Computed values

formula, space group, case, method, remark, result
NiAs-type TiS(10-10), -, d_slab = 5.5 Å, LDA, -, density of states within about 0.2 eV of the Fermi level 0.660 states/eV per atom
alpha′-FeCo(110), -, d_slab = 5.9 Å, PBEsol, -, density of states within about 0.2 eV of the Fermi level 0.729 states/eV per atom; largest spin moment on one atom 2.820 μB
SnTaSe₂S₂, Pm, "freestanding sheet, 2L", optB88-vdW, -, density of states within about 0.2 eV of the Fermi level 0.376 states/eV per atom
MoIr₃ intermetallic, Pm-3m, "(111) face, d_slab = 4.4 Å", PBEsol, -, density of states within about 0.2 eV of the Fermi level 1.017 states/eV per atom
MnBi intermetallic, P6₃/mmc, "(11-20) face, d_slab = 6.3 Å", MS2, -, density of states within about 0.2 eV of the Fermi level 0.476 states/eV per atom; spin polarisation near the Fermi level -11.81 %; largest spin moment on one atom 3.803 μB
ordered W₀.₅Mo₀.₅N(110), Pmm2, d_slab = 7.0 Å, r2SCAN, -, density of states within about 0.2 eV of the Fermi level 0.545 states/eV per atom
cubic Ti₂C(001), -, d_slab = 8.6 Å, PBE, -, density of states within about 0.2 eV of the Fermi level 0.623 states/eV per atom
ZrHf₂Se₃Te₃, Cm, "freestanding sheet, 2L", LDA, -, density of states within about 0.2 eV of the Fermi level 0.204 states/eV per atom
RuCuAl4, I422, "(100) surface, 9.0 Å film", PBE, -, density of states within about 0.2 eV of the Fermi level 0.568 states/eV per atom
W₂CoB₂ (tungsten cobalt boride), Immm, "(100) face, d_slab = 7.9 Å", PBE, -, density of states within about 0.2 eV of the Fermi level 0.627 states/eV per atom
Fe₂CoNi intermetallic, Cmcm, "(001) face, d_slab = 4.1 Å", PBEsol, -, density of states within about 0.2 eV of the Fermi level 0.935 states/eV per atom; spin polarisation near the Fermi level -57.92 %; largest spin moment on one atom 2.908 μB
bcc Fe(110), Im-3m, d_slab = 8.0 Å, PBE, doubtful, density of states within about 0.2 eV of the Fermi level 1.145 states/eV per atom